First-principles data

According to r2SCAN on r2SCAN+rVV10 geometries, a surface Zr atom (bonded to 6 O, and to C of the adsorbate; 1.5 Å below the adsorbate-free surface's top heavy atom) beside intact adsorbed HfCp(NMe2)3 on bare monoclinic ZrO2(-111) (coverage 0.75 per nm²) has a Bader charge on Zr in the ground state of 2.61 e and a Q_Bader of Zr (final state, incl. core-hole charge) of 2.64 e.